Computed values

Crystal; Space group; Case; Functional; Remark; Result
cubic perovskite BaRuO3; Pm-3m, #221; [111] axis strained uniaxially by +2%; SevenNet-0 (machine-learned potential); -; "strain energy Es 2.861 meV per atom; uniaxial stress (tension positive) 3.342 GPa"
KNbO3; P4mm; +2.4% uniaxial strain along [100], other dimensions held; CHGNet 0.3.0+D3(BJ) (machine-learned potential); -; "strain energy Es 7.002 meV per atom; uniaxial stress (tension positive) 6.961 GPa"
trigonal CdS; P3m1, #156; (0001) biaxial strain, ε = -1.5%; PET-OMat-S (machine-learned potential); -; "strain energy Es 3.495 meV per atom; average of the two in-plane principal stresses (tension taken as positive) -1.438 GPa"
orthorhombic Mn2FeCo; Pmmm, #47; (001) biaxial strain, ε = +0.5%; SevenNet-l3i5 (machine-learned potential); doubtful: it relaxed to a cell whose proportions differ from the given one's by over 8%; "strain energy Es 0.994 meV per atom; average of the two in-plane principal stresses (tension taken as positive) 2.936 GPa"
SrPbZr2O6; Pmm2; +1.5% uniaxial strain along [010]; DFT-PBEsol; -; "strain energy Es 1.905 meV per atom; uniaxial stress (tension positive) 3.015 GPa"
Heusler TiFe2Sn; -; (001) biaxial strain, ε = +1%; DFT-PBE; -; "strain energy Es 2.939 meV per atom; average of the two in-plane principal stresses (tension taken as positive) 3.549 GPa"
calcite CaCO3; R-3c; +1.6% biaxial strain in the (0001) plane; PET-OMat-S (machine-learned potential); -; "strain energy Es 2.715 meV per atom; average of the two in-plane principal stresses (tension taken as positive) 2.081 GPa"
tetragonal MgHg4S5; I-4, #82; +3% strain along the [110] axis, no transverse cell relaxation; DFT-PBEsol; -; "strain energy Es 5.400 meV per atom; uniaxial stress (tension positive) 2.362 GPa"
rhombohedral BiSb; R3m, #160; (11-20) biaxial strain, ε = +4.5%; PET-OMat-S (machine-learned potential); -; "strain energy Es 24.56 meV per atom; average of the two in-plane principal stresses (tension taken as positive) 1.899 GPa"
orthorhombic K2SbNbO6; Pmm2, #25; (100) biaxial strain, ε = -3%; DFT-PBEsol; -; "strain energy Es 30.31 meV per atom; average of the two in-plane principal stresses (tension taken as positive) -14.23 GPa"
MgZnO2; P4/mmm; -0.75% biaxial strain in the (100) plane; revPBE+D3(BJ); -; "strain energy Es 1.209 meV per atom; average of the two in-plane principal stresses (tension taken as positive) -2.676 GPa"
orthorhombic ZnSnPAs; I212121, #24; (001) biaxial strain, ε = -1%; PET-MAD-S 1.6 (machine-learned potential); -; "strain energy Es 1.264 meV per atom; average of the two in-plane principal stresses (tension taken as positive) -0.897 GPa"